imiterite (Ag₂HgS₂) (P2₁/c)
functional: DFT-PBEsol
E_form: -0.09 eV per atom

TiTa₂VC₃ (R3m)
functional: DFT (r2SCAN)
E_form: -0.70 eV per atom

TaAlCo3Ni (R3m)
functional: PET-OMat-S (machine-learned potential)
E_form: -0.28 eV per atom

Cs₂InF₅ (P4/mmm)
functional: DFT (r2SCAN)
E_form: -2.97 eV per atom